compound & theory & remark & activation barrier from the adsorbed reactant [eV] \\
\hline
F-transfer step from adsorbed IrF3 to the Ir(100) surface, IrF3* → IrF2* + F* & optB88-vdW//rev-vdW-DF2 & the same calculation in rev-vdW-DF2 missed its lab check; further bonds break past the saddle & 0.38 \\